Crystal	Symmetry	Case	Method	Remark	Result
BiGaO3 (bismuth gallium oxide)	Cm, #8	at a pressure of 12 GPa	PBEsol	without LO-TO splitting	top optical phonon 692 cm-1
intermetallic Ta3Co5	Cmmm, #65	-	r²SCAN	-	density 13.49 g/cm³; mean distance to the nearest neighbour 2.515 Å; lattice constant a 6.873 Å; lattice constant b 7.777 Å; lattice constant c 3.857 Å; mean distance from Co to its 12 nearest neighbours 2.640 Å
NaHSe	R3m	-	HSE06	-	computed band gap 3.58 eV
intermetallic Zr3TiAu4Al4	C2/m, #12	-	PET-OMat-S (machine-learned potential)	-	energy of formation -0.60 eV/atom
Y2LuAlO6 (yttrium lutetium aluminum oxide)	R-3, #148	-	PBEsol	-	volume 12.0 Å³/atom
intermetallic NbNi6Sn	P4/mmm, #123	-	PET-OMat-S (machine-learned potential)	-	energy of formation -0.23 eV/atom
Mg4ZnO5	C2/m	-	r²SCAN	-	volume 9.3 Å³/atom
MoV2S4Se2	P-3m1, #164	-	r²SCAN+rVV10	doubtful	volume 18.7 Å³/atom
Li4NCl	R-3m	+0.5% biaxial strain in the (0001) plane	PBEsol	-	mean electron mass 0.43 m_e
SrLa2AlC	P4/mmm	-	optB86b-vdW	-	energy of formation -0.08 eV/atom
Ta2TiSi2C5	P3m1	-4.5% biaxial strain in the (11-20) plane, other dimensions held	HSE06	-	computed band gap 0.00 eV
HfTiSi	P4/nmm	+0.8% uniaxial strain along [110]	PBEsol	-	lowest optical phonon at the zone centre (negative if imaginary) 106.0 cm⁻¹